Calculated properties

According to HSE06, S on O's site next to Ti on Hf's site in monoclinic HfO2 (space group P21/c) (charge -1, spin 1/2, on the O site with 3 Hf at a mean 2.08 Å, about C1 symmetry, nucleus: Hf with 7 O at 2.04 to 2.25 Å, 3.24 Å from the atom with the most spin) has a Voronoi atomic spin population ρ of 0.003 electrons and an atomic d spin population ρd (PAW sphere) of 0.002 electrons.
At the PBEsol on HSE06 geometries level, Ru at the Si position in 4H-SiC (4H polytype, charge +1, spin 1/2, on the hexagonal site of Si, about C1 symmetry, nucleus: Si with 4 C at 1.88 to 1.91 Å, 3.1 Å from the atom with the most spin) (remark: sensitive to the k-mesh) shows a Voronoi atomic spin population ρ of 0.018 electrons.